| Compound | Symmetry | Case | Functional | Remark | Net spin moment of the cell [μB] | Largest spin moment on one atom [μB] |
|---|---|---|---|---|---|---|
| RbK2BiI6 | No. 146 | Sn dopant on a Bi site, substitution level 1/4 | GGA-PBEsol | - | 0.999 | 0.212 |
| 2H-YCuO2 | No. 194 | Mn dopant on a Cu site, substitution level 1/8 | r2SCAN+rVV10 | - | 4 | 3.547 |
| Cs5Nb2S4Cl9 | No. 71 | Mo dopant on a Nb site, substitution level 1/4 | GGA-PBEsol | - | 1 | 0.575 |
| cubic barium stannate | No. 221 | Gd dopant on a Ba site, doped with 25% gadolinium | DSH | doubtful | 6.25 | 6.929 |